formula, space group, system, functional, remark, result
the aqueous cleavage of the Si-N bond of Si(NH2)3-N(SiH3)2 (a cluster model of silicon nitride) by OH⁻, -, "3 further explicit waters, etchant at 1 mol/L, associative path", ωB97M-V/C-PCM//B3LYP-D4, this method missed its lab check, ΔG of the reactant complex vs. separated reactants (25 °C) 37.9 kJ mol⁻¹; Gibbs free energy of the first transition state (Si-O bond formation) relative to the separated reactants at 25 °C 64.2 kJ mol⁻¹; Gibbs free energy change for forming the intermediate adduct from the separated reactants at 25 °C 38.3 kJ mol⁻¹; ΔG(isolated reactants → transition state 2) for cleavage of the Si–N bond at 25 °C 60.9 kJ mol⁻¹; G(product complex) − G(separated reactants) at 25 °C -17.9 kJ mol⁻¹
9R Li, -, "(0001) single crystal, in-plane transport perpendicular to [112̄0], fully diffuse surface scattering (p = 0)", r2SCAN + a Boltzmann size-effect model, not checked against measurements, square-wire resistivity at 295 K and 5 nm linewidth 32.1 μΩ·cm; square-wire resistivity at 295 K and 10 nm linewidth 20.3 μΩ·cm; square-wire resistivity at 295 K and 20 nm linewidth 14.5 μΩ·cm
gaseous MoCp(allyl), -, name: (allyl)(cyclopentadienyl)molybdenum, B2GP-PLYP-D3(BJ)//ωB97X-D3(BJ), a ground state's spin is unsure, singlet energy relative to the triplet (without ZPE) -0.10 eV
anatase TiO2 with 2 In for Ti and 1 O vacancy in 8 formula units, -, "lowest arrangement found, stress-free, space group P1, the ideal anatase cell's axes a ≤ b", PBEsol on r2SCAN+rVV10 geometries, this method missed its lab check; the anatase cell is probably only metastable; the anatase cell is partly reconstructed, a-axis high-frequency permittivity ε_∞ 5.77; ε^∞_bb 5.52; c-axis electronic dielectric constant 5.63
CH₂OH adsorbed on F-precovered Mo(110) with 7.1 F atoms per nm², -, 1.12 nm² surface supercell, RPBE//rev-vdW-DF2, "the same calculation in rev-vdW-DF2 missed its lab check on clean surfaces; the layer rearranges into a higher form than its reference, and a lower one may exist", "E_form (ref. CH₄(g), H₂O(g), H₂(g)) 1.93 eV; ΔE_ads relative to the clean surface (positive = weaker adsorption) 0.60 eV"
gas-phase electron-impact dissociative ionization e + MoO(NH₂) → MoO⁺ + NH₂ + 2e, -, -, r2SCAN-D4//ωB97X-D3(BJ), not checked against measurements; a ground state's spin is unsure, thermodynamic energy threshold E_thr at 0 K 11.56 eV
bare W(110) surface, -, "reaction ZrCl4 → ZrCl3* + Cl* at a full inhibitor layer of butanethiol (bound by BuSH → C4H9* + S* + ½ H2; 2.7 per nm²), less one molecule per cell,, 1.48 nm² surface unit cell, gas-phase pressure of 10 Pa", transition-state theory on rev-vdW-DF2//r2SCAN+rVV10, not checked against measurements; no saddle was found; the products lie above the transition state; with estimated vibrations, "log10 of the forward turnover frequency in s⁻¹ at 250 °C, neglecting the reverse reaction 4.2"
In₂O₃ in the amorphous state, -, "O atom (bonded to 4 In; 3.48 Å from the defect) at an O vacancy holding one H (charge +1; as H on metal; the missing O was bonded to 4 In; nearest metals In at 2.0 Å, In at 2.1 Å, In at 2.4 Å, In at 2.4 Å and In at 3.7 Å)", LAK on r2SCAN geometries, such values missed their lab check; a learned potential made the glass, ¹⁷O quadrupole coupling constant (C_Q) 2.95 MHz
freestanding (001)-oriented monoclinic HfO₂ (P21/c) thin film with a thickness of 3 cation layers, -, unpassivated, r2SCAN+rVV10, not checked against measurements; it may have no barrier to the lower form; only metastable, surface stress f along the 5.09 Å cell axis (f > 0 for tension) 2.27 N/m; surface stress perpendicular to the 5.09 Å cell edge (tensile positive) 2.08 N/m; magnitude of the surface shear stress along the 5.09 Å cell edge 4.11 N/m
the gas-phase dissociative electron attachment e⁻ + AlH2(OiPr) → AlH(OiPr) + H⁻, -, -, B2GP-PLYP-D3(BJ)//ωB97X-D3(BJ), not checked against measurements, thermodynamic energy threshold E_thr at 0 K 3.00 eV
otherwise hydrogen-terminated Si(001) 2x1 surface with non-rebonded SB-type steps, -, "reaction Si2H6(g) → Si2H5* + H* (dissociative adsorption) at two neighbouring atoms of a step's edge (bare Si and bare Si), surface cell area 4.73 nm²", transition-state theory on r2SCAN+rVV10, this method missed its lab check on barriers; a spin crossing wasn't calculated; its electronic state is in doubt, "log10(rate/s⁻¹) per free site from the gas at 1 Torr, 400 °C 2.9; log10(rate/s⁻¹) per free site from the gas at 1 Torr, 600 °C 2.8; log10(rate/s⁻¹) per free site from the gas at 1 Torr, 800 °C 2.7; log10(rate/s⁻¹) per free site from the gas at 1 Torr, 1000 °C 2.7; log₁₀ of the first-order rate constant for reaction from the adsorbed state, in s⁻¹, at 400 °C 10.8; log₁₀ of the first-order rate constant for reaction from the adsorbed state, in s⁻¹, at 600 °C 11.1"
orthorhombic B1 Ta1, #63, -, RPBE//rev-vdW-DF2, not checked against measurements, harmonic formation enthalpy at 298 K -0.823 eV per atom